Calculated properties

At the PBEsol + transition-state theory with r2SCAN vibrations level, interstitial W in WSi2 [I4/mmm] (remark: the same calculation in r2SCAN missed its lab check on diffusion in compounds; its lowest form is W on Si's site plus Si interstitial; a lower path may exist) shows a log₁₀ of the defect's own diffusivity parallel to c (cm²/s, not multiplied by defect concentration) at 300 °C of -24.4.

At the RPBE + transition-state theory with r2SCAN vibrations level, the point defect Ni_i in Ni2Si [#62] (remark: the same calculation in r2SCAN missed its lab check on diffusion in compounds; the path runs obliquely to this direction) shows a log10 D_d ∥ a (defect diffusivity in cm²/s, T = 300 °C) of -4.5.

At the PBEsol + transition-state theory with r2SCAN vibrations level, the Si atom adsorbed on the Si-terminated C49-ZrSi2(130) surface (most stable termination, unreconstructed) (remark: the same calculation in r2SCAN missed its lab check on pure metals' adatoms; a lower path may exist; this ideal face wouldn't be stable in equilibrium) shows a log10 of the single-defect diffusivity transverse to [001] in cm² s⁻¹ at 300 °C of -9.9.